First-principles data

At the r2SCAN meta-GGA level, Pt$_{2}$ScO$_{6}$ (P$\bar{3}$1m) shows a formation energy of -1.43 eV/atom.
At the r2SCAN meta-GGA level, KBrF$_{5}$ (C2/c) shows a formation energy of -1.55 eV/atom.